As_S defect in a free-standing 2H-WS2 monolayer
functional: DFT-HSE06
remark: such sites, shapes and spins missed their lab check
distance from the As atom to its nearest neighbour, W (charge -1): 2.55 Å
Bader charge of the As atom (charge -1): -0.35 e